crystal; symmetry; system; method; remark; result
m-HfO2; -; C substituting for O (C_O), at the O site with 4 Hf neighbors (average distance 2.20 Å), spin moment 0 μB in the 0 charge state and 1 μB in the -1 charge state; HISS + one-dimensional multiphonon theory with HSE06 coupling; "one charge is never the lowest (negative U); a lower electronic state was found; the carrier changes its orbital on the way; one vibration describes it poorly; from an extrapolated curve; near or past the s-wave limit, so it only shows fast capture; such values missed their lab check badly, and real capture can be far faster"; direct multiphonon capture cross-section at 300 K (electron capture at charge 0) 1.1e-14 cm²
4H-SiC; P63mc; S substituting for C (S_C), C(h) site, total magnetization 0 μ_B (q = +2) and 1 μ_B (q = +1); HSE06 + one-dimensional multiphonon theory; "from an extrapolated curve; near or past the s-wave limit, so it only shows fast capture; such values missed their lab check badly, and real capture can be far faster"; "direct multiphonon capture cross-section at 300 K (electron capture at charge +2) 5.3e-13 cm²; direct multiphonon capture cross-section at 150 K (electron capture at charge +2) 1e-12 cm²; direct multiphonon capture cross-section at 450 K (electron capture at charge +2) 3.8e-13 cm²; direct multiphonon capture coefficient at 300 K (electron capture at charge +2) 1e-05 cm³/s; activation energy of the capture cross-section near 300 K (electron capture at charge +2) -0.02 eV"
wurtzite GaN; -; Pt substituting for Ga (Pt_Ga), total spin moment of 2 μB in the -1 charge state and 1 μB in the -2 charge state; DD-r²SCAN + one-dimensional multiphonon theory with HSE06 coupling; "the carrier changes its orbital on the way; such values missed their lab check badly, and real capture can be far faster"; direct multiphonon capture cross-section at 300 K (electron capture at charge -1) 1.5e-17 cm²
β-Si3N4; P63/m; S substituting for N (S_N), at the N site with 3 Si neighbors (average distance 1.73 Å), spin moment 0 μB in the +1 charge state and 1 μB in the 0 charge state; DD-r²SCAN + one-dimensional multiphonon theory with HSE06 coupling; "one charge is never the lowest (negative U); one vibration describes it poorly; the carrier changes its orbital on the way; such values missed their lab check badly, and real capture can be far faster"; direct multiphonon capture cross-section at 300 K (hole capture at charge 0) 1.9e-23 cm²